First-principles data

formula & space group & functional & electron-phonon coupling λ \\
\hline
Re3Pd & No. 194 & linear response in r2SCAN & 0.27 \\
SrGaSn & P3m1 & linear response in PBEsol & 0.90 \\
La3Mg2Ag3Cd & Amm2 & linear response in r2SCAN & 0.70 \\
AuTaS2 & No. 187 & linear response in PBEsol & 0.24 \\